Q: What does r2SCAN meta-GGA give for the (11-20) facet of CoCu intermetallic [No. 166] (6.2 Å thick film)?
A: The electron work function is 4.40 eV.

Q: What does DFT (PBEsol) give for the (1 0 0) facet of MnCo5Ga2 intermetallic [No. 139] (8.0 Å thick film)?
A: The electron work function is 4.81 eV.

Task: estimate the DFT-LDA result for the (1 0 1) facet of ordered TiIn0.8Al0.2 [No. 123] (8.7 Å thick film).
Answer: electron work function 3.87 eV

Task: estimate the DFT-LDA result for the (11-20) facet of strontium magnesium zinc germanide SrMgZn2Ge2 [No. 164] (6.4 Å thick film).
Answer: electron work function 3.91 eV